Computed values

Task: estimate the PBEsol ΔSCF on r2SCAN+rVV10 geometries result for a surface O atom (bonded to Si, and to Fe of the adsorbate; 0.3 Å below the adsorbate-free surface's top heavy atom) beside the adsorbed product of the step O-H* + Fe(iPr-amd)2 → O-Fe(iPr-amd)* + HiPr-amd (iPr-amd = N,N'-diisopropylacetamidinato) on hydroxylated α-cristobalite SiO₂(101) (single silanols, 4.9 OH/nm²) (adsorbate coverage of 0.61 per nm²) (remark: its lab check passed, but had no case like this; the product may have lower forms).
Answer: O 1s core-level binding energy (CLBE, from the surface's pre-adsorption vacuum level, aligned to one measured peak) 535.99 eV and O 1s relative binding energy (substrate line set to zero) -1.95 eV

Task: estimate the r2SCAN ΔSCF on r2SCAN+rVV10 geometries result for a surface O atom (bonded to 2 Ta, and to Al of the adsorbate; 1.7 Å below the adsorbate-free surface's top heavy atom) beside the adsorbed product of the step O-H* + AlMe2(OiPr) → O-AlMe(OiPr)* + CH4 on amorphous Ta2O5 with 4.7 OH per nm² (coverage 0.79 per nm²) (remark: its lab check passed, but had no case like this; one small patch, and a learned potential made the glass; the surface is metastable, as it has a lower form; the product may have lower forms).
Answer: O 1s core-level binding energy (CLBE, from the surface's pre-adsorption vacuum level, aligned to one measured peak) 535.40 eV, O 1s relative binding energy (substrate line set to zero) 0.17 eV, O 1s XPS shift due to initial-state effects, measured from the substrate's own peak -0.22 eV and final-state contribution to the O 1s core-level shift relative to the substrate peak 0.39 eV

Task: estimate the HSE06 ΔSCF on r2SCAN+rVV10 geometries result for a surface O atom (bonded to Ga, and to Mo of the adsorbate; 1.3 Å below the adsorbate-free surface's top heavy atom; one of 2 alike) beside the adsorbed product of the step O-H* + O-MoF5* → (O)2MoF4* + HF (earlier: MoF6 binds at O-H and loses F as HF) on amorphous InGaZnO4 with 6.9 OH per nm² (coverage 0.86 per nm²) (remark: its lab check passed, but had no case like this; one small patch, and a learned potential made the glass; the surface is metastable, as it has a lower form; the product may have lower forms; less sure, as electrons probably drifted into a level that the hole pulls down).
Answer: O 1s core-level binding energy (CLBE, from the surface's pre-adsorption vacuum level, aligned to one measured peak) 536.56 eV and O 1s relative binding energy (substrate line set to zero) 2.03 eV

Task: estimate the PBEsol ΔSCF on r2SCAN+rVV10 geometries result for a surface O atom (bonded to H and Al, and to Al of the adsorbate; donating an H bond to O; level with the adsorbate-free surface's top heavy atom) beside intact adsorbed AlMe3 on AlN(10-10) fully covered with Al-OH and N-H groups (one OH per top Al, one H per top N) (adsorbate coverage of 1.08 per nm²) (remark: its lab check passed, but had no case like this; the surface is metastable, as it has a lower form).
Answer: O 1s core-level binding energy (CLBE, from the surface's pre-adsorption vacuum level, aligned to one measured peak) 536.84 eV

Q: What does PBEsol ΔSCF on r2SCAN+rVV10 geometries give for an O atom (in C5H7O2, which has no bond to the surface; bonded to C; accepting 2 H bonds from O; one of 2 alike) of reacted acetylacetone (enol) (split into C5H7O2 (with no bond to the surface) and H (on O)) on hydroxylated MgO(111), with 13.1 bridging OH per nm² (coverage 1.09 per nm²) (remark: other products may be lower)?
A: The O 1s core-level binding energy (CLBE, from the surface's pre-adsorption vacuum level, aligned to one measured peak) is 534.57 eV and the O 1s relative binding energy (substrate line set to zero) is 2.21 eV.

Q: What does PBEsol ΔSCF on r2SCAN+rVV10 geometries give for a surface O atom (bonded to H and 2 Al, and to Hf of the adsorbate; donating an H bond to O; 1.2 Å below the adsorbate-free surface's top heavy atom) beside intact adsorbed Hf(NEtMe)4 on am-Al₂O₃ with a surface OH concentration of 7.2 per nm² (adsorbate coverage of 0.45 per nm²) (remark: its lab check passed, but had no case like this; one small patch, and a learned potential made the glass; the surface is metastable, as it has a lower form; at best metastable, as a reacted form is lower)?
A: The O 1s core-level binding energy (CLBE, from the surface's pre-adsorption vacuum level, aligned to one measured peak) is 537.11 eV and the O 1s relative binding energy (substrate line set to zero) is 1.07 eV.

Task: estimate the PBEsol ΔSCF on r2SCAN+rVV10 geometries result for an O atom (in HO2; bonded to O, and to Zn of the surface; accepting an H bond from O) of reacted H2O2 (split into HO2 (on Zn) and H (on O)) on (0001)-oriented wurtzite-phase ZnO, surface-hydroxylated to 5.6 bridging OH groups/nm² (adsorbate coverage of 0.92 per nm²) (remark: the slab has an unscreened polarization field; the slab's own field lowers the top's lines by roughly 0.2 eV against the substrate's; other products may be lower; less sure, as electrons probably drifted into a level that the hole pulls down).
Answer: O 1s core-level binding energy (CLBE, from the surface's pre-adsorption vacuum level, aligned to one measured peak) 534.83 eV and O 1s relative binding energy (substrate line set to zero) 1.31 eV

Q: What does r2SCAN ΔSCF on r2SCAN+rVV10 geometries give for an O atom (in C4H10AlO; bonded to C and Al, and to Hf of the surface) of the adsorbed product of the step O-H* + AlMe2(OiPr) → O-AlMe(OiPr)* + CH4 on hydroxylated monoclinic HfO2(-111), with 2.3 terminal OH, 2.3 bridging OH and 2.3 H2O per nm² (coverage 0.76 per nm²) (remark: its lab check passed, but had no case like this; the product may have lower forms)?
A: The O 1s core-level binding energy (CLBE, from the surface's pre-adsorption vacuum level, aligned to one measured peak) is 536.53 eV, the O 1s relative binding energy (substrate line set to zero) is 1.79 eV, the O 1s XPS shift due to initial-state effects, measured from the substrate's own peak is 0.84 eV and the final-state contribution to the O 1s core-level shift relative to the substrate peak is 0.95 eV.

Q: What does HSE06 ΔSCF on r2SCAN+rVV10 geometries give for an O atom (bonded to H and C) of intact adsorbed acetic acid on diamond(100)-2×1, clean, symmetric-dimer model (adsorbate coverage of 0.99 per nm²) (remark: a lower magnetic state wasn't used; at best metastable, as a reacted form is lower)?
A: The O 1s core-level binding energy (CLBE, from the surface's pre-adsorption vacuum level, aligned to one measured peak) is 537.65 eV.

Task: estimate the RPBE ΔSCF on r2SCAN+rVV10 geometries result for an O atom (in C11H10Co2O5; bonded to C; O-C 1.14 Å) of the adsorbed product of the step CCTBA → CO* + C11H10Co2O5* (CCTBA dissociates at its Co-C bond) on uncovered (0001) face of cobalt (adsorbate coverage of 1.19 per nm²) (remark: its lab check passed, but had no case like this; the product may have lower forms; a charge-transfer final state, so the main line may lie higher).
Answer: EB(O 1s) (EF = 0, calibrated to one experimental line) 532.56 eV

Task: estimate the PBEsol ΔSCF on r2SCAN+rVV10 geometries result for an O atom (in C5HF6O2; bonded to C, and to 3 Ta of the surface; one of 2 alike) of reacted hexafluoroacetylacetone (enol) (split into C5HF6O2 (on Ta) and H (on Ta)) on bare θ-TaN(0001), ending in Ta (adsorbate coverage of 1.12 per nm²) (remark: its lab check passed, but had no case like this; the surface is metastable, as it has a lower form; other products may be lower).
Answer: EB(O 1s) (EF = 0, calibrated to one experimental line) 532.78 eV

Task: estimate the RPBE ΔSCF on r2SCAN+rVV10 geometries result for a surface O atom (bonded to 3 Mo, and to Si of the adsorbate; 0.2 Å above the adsorbate-free surface's top heavy atom) beside reacted SiH2(NEt2)2 (split into C8H21N2Si (on O) and H (on Mo)) on Mo(110), with half a layer of O in threefold hollows (2×1) (coverage 0.55 per nm²) (remark: its lab check passed, but had no case like this; other products may be lower).
Answer: EB(O 1s) (EF = 0, calibrated to one experimental line) 531.32 eV